Simulation summary

At the r²SCAN+rVV10 level, antifluorite dipotassium telluride shows a modulus of rigidity of 7 GPa and an E-modulus of 18 GPa.
According to r²SCAN+rVV10, orthorhombic monoammine lithium borohydride (space group Pnma) has a D_calc of 0.74 g/cm3, an energy relative to the most stable decomposition products of -14 meV/atom and a cohesive energy per atom of 3.30 eV per atom. In the lab, Li(NH3)BH4 (Pnma) shows a density of 0.673 g/cm³ (powder).
According to r2SCAN, orthorhombic V3Zn (space group Cmmm) has an enthalpy of formation of -0.04 eV per atom.
According to r²SCAN+U, monoclinic Mn2O(BO3) (space group P21/c) has a largest atomic magnetic moment of 4.16 Bohr magnetons, a spontaneous magnetization of 0.00 T and an energy advantage of parallel spin alignment over the best alternative arrangement of -13 meV per magnetic atom.
According to r²SCAN+U, the (001) surface of MnSnF4 (space group P-1) has an E_vac − E_VBM of 5.81 eV.
At the r2SCAN level, orthorhombic YSc2Al (space group Immm) shows an energy release (−ΔE) on reactive uptake of N2 of 9.59 eV per molecule and a first-step N2 uptake by mass of 4.5 %.
At the G₀W₀@HSE06 level, Ba3Mn2O8 (space group R-3m) shows a G0W0/HSE06 lowest spin-allowed direct bandgap of 4.19 eV, a splitting between majority- and minority-spin conduction band edges in HSE06-based G0W0 of 0.00 eV, a G0W0 quasiparticle band gap with an HSE06 starting point of 4.15 eV and an energy separation between spin-up and spin-down valence band maxima from one-shot GW on HSE06 of 0.00 eV.
At the r2SCAN level, tetragonal Fe5B3 (space group I4/mcm) shows an atomic volume of 9.0 Å³ per atom.
At the r2SCAN level, rhombohedral Rb2SrBe2H8 (space group R-3m) shows a total magnetic moment per atom of 0.00 μ_B/atom.
At the r2SCAN level, Ti5Al2C3 MAX phase(01-12) surface shows a surface energy per unit area of 2.10 J/m2.
At the DD-r²SCANH with spin-orbit coupling level, trigonal GaSiO3 (space group P-31m) shows a calculated energy band gap of 6.90 eV.
At the r2SCAN level, Co3Ni2 (space group R-3m) shows an energy difference ΔE = E(AFM) − E(FM) with both states in the same structure of 18.8 meV per magnetic atom, a change in the magnetic energy difference (antiparallel minus parallel) per 1% volume increase of 0.04 meV per magnetic atom, a local moment size ratio mFM/m_AFM of 1.03 and a relative volume difference between parallel and antiparallel spin alignments (parallel minus antiparallel) of 0.03 %.